With r²SCAN, we obtain for Zn2(AsO4)(OH) (space group P-1) a 11 component of the elastic stiffness tensor in Voigt notation of 116 GPa, a 12 component of the elastic stiffness tensor in Voigt notation of 53.2 GPa, a 13 component of the elastic stiffness tensor in Voigt notation of 53.9 GPa, a 22 component of the elastic stiffness tensor in Voigt notation of 139 GPa, a 23 component of the elastic stiffness tensor in Voigt notation of 50.1 GPa and a 33 component of the elastic stiffness tensor in Voigt notation of 105 GPa.
With r²SCAN, we obtain for Sr7ZrSi6O21 (space group R-3) a 15 component of the elastic stiffness tensor in Voigt notation of -5.2 GPa.
With r²SCAN, we obtain for Y2Cu2O5 (space group Pnma) a 11 component of the elastic stiffness tensor in Voigt notation of 172 GPa, a 12 component of the elastic stiffness tensor in Voigt notation of 83.7 GPa, a 13 component of the elastic stiffness tensor in Voigt notation of 63.8 GPa, a 22 component of the elastic stiffness tensor in Voigt notation of 277 GPa, a 23 component of the elastic stiffness tensor in Voigt notation of 91.3 GPa and a 33 component of the elastic stiffness tensor in Voigt notation of 174 GPa.
Calculations on Ca3Cu4Zn4 (space group I-43m) with r²SCAN yield a 11 component of the elastic stiffness tensor in Voigt notation of 110 GPa, a 12 component of the elastic stiffness tensor in Voigt notation of 45.6 GPa and a 44 component of the elastic stiffness tensor in Voigt notation of 25.0 GPa.
With r²SCAN, we obtain for Ca2LaCu4Si4 (space group Immm) a 44 component of the elastic stiffness tensor in Voigt notation of 41.0 GPa, a 55 component of the elastic stiffness tensor in Voigt notation of 45.5 GPa and a 66 component of the elastic stiffness tensor in Voigt notation of 47.1 GPa.
Calculations on Ca2RhF8 (space group C2/m) with r²SCAN yield a 44 component of the elastic stiffness tensor in Voigt notation of 24.9 GPa, a 55 component of the elastic stiffness tensor in Voigt notation of 51.0 GPa, a 66 component of the elastic stiffness tensor in Voigt notation of 13.9 GPa, a 15 component of the elastic stiffness tensor in Voigt notation of -8.3 GPa, a 25 component of the elastic stiffness tensor in Voigt notation of 13.3 GPa and a 35 component of the elastic stiffness tensor in Voigt notation of 0.6 GPa.
With r²SCAN, we obtain for Ag2(NH3)(N5)2 (space group P2_1/c) a 11 component of the elastic stiffness tensor in Voigt notation of 50.2 GPa, a 12 component of the elastic stiffness tensor in Voigt notation of 30.0 GPa, a 13 component of the elastic stiffness tensor in Voigt notation of 19.5 GPa, a 22 component of the elastic stiffness tensor in Voigt notation of 37.1 GPa, a 23 component of the elastic stiffness tensor in Voigt notation of 15.8 GPa and a 33 component of the elastic stiffness tensor in Voigt notation of 20.5 GPa.
With r2SCAN+rVV10, we obtain for IrPSeS3 (space group C2/m) a 11 component of the elastic stiffness tensor in Voigt notation of 135 GPa, a 12 component of the elastic stiffness tensor in Voigt notation of 57.0 GPa, a 13 component of the elastic stiffness tensor in Voigt notation of 11.6 GPa, a 22 component of the elastic stiffness tensor in Voigt notation of 135 GPa, a 23 component of the elastic stiffness tensor in Voigt notation of 14.8 GPa and a 33 component of the elastic stiffness tensor in Voigt notation of 31.4 GPa.
With r²SCAN, we obtain for CoMn2N2 (space group I4/mmm) a 11 component of the elastic stiffness tensor in Voigt notation of 294 GPa, a 12 component of the elastic stiffness tensor in Voigt notation of 54.6 GPa, a 13 component of the elastic stiffness tensor in Voigt notation of 62.1 GPa, a 33 component of the elastic stiffness tensor in Voigt notation of 363 GPa, a 44 component of the elastic stiffness tensor in Voigt notation of 74.1 GPa and a 66 component of the elastic stiffness tensor in Voigt notation of 122 GPa.
Calculations on TaW3 (space group P2/m) with r²SCAN yield a 11 component of the elastic stiffness tensor in Voigt notation of 435 GPa, a 12 component of the elastic stiffness tensor in Voigt notation of 216 GPa, a 13 component of the elastic stiffness tensor in Voigt notation of 214 GPa, a 22 component of the elastic stiffness tensor in Voigt notation of 464 GPa, a 23 component of the elastic stiffness tensor in Voigt notation of 200 GPa and a 33 component of the elastic stiffness tensor in Voigt notation of 466 GPa.
Calculations on MgMnV4O12 (space group C2) with r2SCAN+U yield a 46 component of the elastic stiffness tensor in Voigt notation of -9.4 GPa.
Calculations on LaRh3Cu2 (space group P6/mmm) with r²SCAN yield a 11 component of the elastic stiffness tensor in Voigt notation of 237 GPa, a 12 component of the elastic stiffness tensor in Voigt notation of 130 GPa, a 13 component of the elastic stiffness tensor in Voigt notation of 103 GPa, a 33 component of the elastic stiffness tensor in Voigt notation of 247 GPa and a 44 component of the elastic stiffness tensor in Voigt notation of 64.1 GPa.
With r²SCAN, we obtain for Sc6C2AsS3 (space group C2/m) a 46 component of the elastic stiffness tensor in Voigt notation of -3.4 GPa.
Calculations on ordered CoAs0.5P0.5 (space group Pmn2_1) with r²SCAN yield a 44 component of the elastic stiffness tensor in Voigt notation of 122 GPa, a 55 component of the elastic stiffness tensor in Voigt notation of 94.4 GPa and a 66 component of the elastic stiffness tensor in Voigt notation of 114 GPa.
With r²SCAN, we obtain for Co3Ga (space group I4/mmm) a 11 component of the elastic stiffness tensor in Voigt notation of 200 GPa, a 12 component of the elastic stiffness tensor in Voigt notation of 146 GPa, a 13 component of the elastic stiffness tensor in Voigt notation of 165 GPa, a 33 component of the elastic stiffness tensor in Voigt notation of 195 GPa, a 44 component of the elastic stiffness tensor in Voigt notation of 132 GPa and a 66 component of the elastic stiffness tensor in Voigt notation of 109 GPa.
With r²SCAN, we obtain for MnFe2Rh3 (space group P4/mmm) a 11 component of the elastic stiffness tensor in Voigt notation of 317 GPa, a 12 component of the elastic stiffness tensor in Voigt notation of 139 GPa, a 13 component of the elastic stiffness tensor in Voigt notation of 138 GPa, a 33 component of the elastic stiffness tensor in Voigt notation of 305 GPa, a 44 component of the elastic stiffness tensor in Voigt notation of 122 GPa and a 66 component of the elastic stiffness tensor in Voigt notation of 121 GPa.
Calculations on Hf2TiO6 (space group P42/mnm) with r²SCAN yield a 11 component of the elastic stiffness tensor in Voigt notation of 291 GPa, a 12 component of the elastic stiffness tensor in Voigt notation of 199 GPa, a 13 component of the elastic stiffness tensor in Voigt notation of 156 GPa, a 33 component of the elastic stiffness tensor in Voigt notation of 493 GPa, a 44 component of the elastic stiffness tensor in Voigt notation of 111 GPa and a 66 component of the elastic stiffness tensor in Voigt notation of 223 GPa.
Calculations on Hf2FePdSb2 (space group I-42d) with r²SCAN yield a 11 component of the elastic stiffness tensor in Voigt notation of 237 GPa, a 12 component of the elastic stiffness tensor in Voigt notation of 101 GPa, a 13 component of the elastic stiffness tensor in Voigt notation of 94.6 GPa, a 33 component of the elastic stiffness tensor in Voigt notation of 249 GPa, a 44 component of the elastic stiffness tensor in Voigt notation of 72.8 GPa and a 66 component of the elastic stiffness tensor in Voigt notation of 69.7 GPa.
With r²SCAN, we obtain for Ba4Ti11O26 (space group P1) a 44 component of the elastic stiffness tensor in Voigt notation of 44.3 GPa, a 55 component of the elastic stiffness tensor in Voigt notation of 70.4 GPa, a 66 component of the elastic stiffness tensor in Voigt notation of 69.1 GPa, a 14 component of the elastic stiffness tensor in Voigt notation of 7.7 GPa, a 15 component of the elastic stiffness tensor in Voigt notation of -0.2 GPa and a 16 component of the elastic stiffness tensor in Voigt notation of 0.1 GPa.
With r2SCAN+rVV10, we obtain for C7H6N2O8 (space group C2) a 11 component of the elastic stiffness tensor in Voigt notation of 35.4 GPa, a 12 component of the elastic stiffness tensor in Voigt notation of 20.6 GPa, a 13 component of the elastic stiffness tensor in Voigt notation of 16.1 GPa, a 22 component of the elastic stiffness tensor in Voigt notation of 29.0 GPa, a 23 component of the elastic stiffness tensor in Voigt notation of 13.2 GPa and a 33 component of the elastic stiffness tensor in Voigt notation of 20.5 GPa.
Calculations on La2NiCuSi4 (space group Amm2) with r²SCAN yield a 44 component of the elastic stiffness tensor in Voigt notation of 81.5 GPa, a 55 component of the elastic stiffness tensor in Voigt notation of 89.8 GPa and a 66 component of the elastic stiffness tensor in Voigt notation of 69.8 GPa.
Calculations on silver gallium oxide (space group I-42d) with r²SCAN yield a 11 component of the elastic stiffness tensor in Voigt notation of 147 GPa, a 12 component of the elastic stiffness tensor in Voigt notation of 122 GPa, a 13 component of the elastic stiffness tensor in Voigt notation of 103 GPa, a 33 component of the elastic stiffness tensor in Voigt notation of 112 GPa, a 44 component of the elastic stiffness tensor in Voigt notation of 10.2 GPa and a 66 component of the elastic stiffness tensor in Voigt notation of 36.8 GPa.
With r²SCAN, we obtain for PrCdTl (space group P63/mmc) a 11 component of the elastic stiffness tensor in Voigt notation of 120 GPa, a 12 component of the elastic stiffness tensor in Voigt notation of 38.3 GPa, a 13 component of the elastic stiffness tensor in Voigt notation of 40.2 GPa, a 33 component of the elastic stiffness tensor in Voigt notation of 64.6 GPa and a 44 component of the elastic stiffness tensor in Voigt notation of 39.1 GPa.
Calculations on Bi2NiHfO6 (space group P2_1/c) with r2SCAN+U yield a 46 component of the elastic stiffness tensor in Voigt notation of 3.9 GPa.
With r²SCAN, we obtain for La3SiO2N3 (space group Fmm2) a 44 component of the elastic stiffness tensor in Voigt notation of 87.1 GPa, a 55 component of the elastic stiffness tensor in Voigt notation of 62.6 GPa and a 66 component of the elastic stiffness tensor in Voigt notation of 87.8 GPa.
Calculations on Gd2OS2 (space group P2_1/c) with r²SCAN yield a 11 component of the elastic stiffness tensor in Voigt notation of 144 GPa, a 12 component of the elastic stiffness tensor in Voigt notation of 68.4 GPa, a 13 component of the elastic stiffness tensor in Voigt notation of 52.4 GPa, a 22 component of the elastic stiffness tensor in Voigt notation of 153 GPa, a 23 component of the elastic stiffness tensor in Voigt notation of 76.2 GPa and a 33 component of the elastic stiffness tensor in Voigt notation of 153 GPa.
Calculations on Fe2InO4 (space group C2/m) with r2SCAN+U yield a 11 component of the elastic stiffness tensor in Voigt notation of 249 GPa, a 12 component of the elastic stiffness tensor in Voigt notation of 149 GPa, a 13 component of the elastic stiffness tensor in Voigt notation of 132 GPa, a 22 component of the elastic stiffness tensor in Voigt notation of 256 GPa, a 23 component of the elastic stiffness tensor in Voigt notation of 127 GPa and a 33 component of the elastic stiffness tensor in Voigt notation of 228 GPa.
With r²SCAN, we obtain for VMnPd4 (space group Pmmm) a 44 component of the elastic stiffness tensor in Voigt notation of 90.2 GPa, a 55 component of the elastic stiffness tensor in Voigt notation of 40.0 GPa and a 66 component of the elastic stiffness tensor in Voigt notation of 99.4 GPa.
Calculations on Na2PtO2 (space group Immm) with r²SCAN yield a 11 component of the elastic stiffness tensor in Voigt notation of 246 GPa, a 12 component of the elastic stiffness tensor in Voigt notation of 25.2 GPa, a 13 component of the elastic stiffness tensor in Voigt notation of 57.5 GPa, a 22 component of the elastic stiffness tensor in Voigt notation of 140 GPa, a 23 component of the elastic stiffness tensor in Voigt notation of 33.5 GPa and a 33 component of the elastic stiffness tensor in Voigt notation of 123 GPa.
With r²SCAN, we obtain for LiSr2ReN4 (space group P2_1/m) a 46 component of the elastic stiffness tensor in Voigt notation of -6.3 GPa.
With r²SCAN, we obtain for Mg3Ga2Al (space group Ibam) a 44 component of the elastic stiffness tensor in Voigt notation of 32.2 GPa, a 55 component of the elastic stiffness tensor in Voigt notation of 23.0 GPa and a 66 component of the elastic stiffness tensor in Voigt notation of 36.8 GPa.
Calculations on Zr4O (space group R-3) with r²SCAN yield a 11 component of the elastic stiffness tensor in Voigt notation of 201 GPa, a 12 component of the elastic stiffness tensor in Voigt notation of 100 GPa, a 13 component of the elastic stiffness tensor in Voigt notation of 80.5 GPa, a 33 component of the elastic stiffness tensor in Voigt notation of 223 GPa, a 44 component of the elastic stiffness tensor in Voigt notation of 67.5 GPa and a 14 component of the elastic stiffness tensor in Voigt notation of 5.7 GPa.